a bilayer of H-WSeTe (Te-W-Se from the bottom) on H-WSeTe (Se-W-Te from the bottom) sliding from AbA BcB to AbA CaC stacking (bottom-up stacking notation, uppercase anions) was studied in rev-vdW-DF2 (remark: the same calculation in r2SCAN+rVV10 missed its lab check; sensitive to the choice of valence shells), where its shear domain wall width (Frenkel-Kontorova model) equals 4.03 nm. a parallel bilayer of GaSe-type AlS sliding from AbbA BccB to AbbA CaaC stacking (bottom-up stacking notation, uppercase anions) was studied in optB86b-vdW (remark: the same calculation in r2SCAN+rVV10 missed its lab check), where its shear domain wall width (Frenkel-Kontorova model) equals 4.44 nm.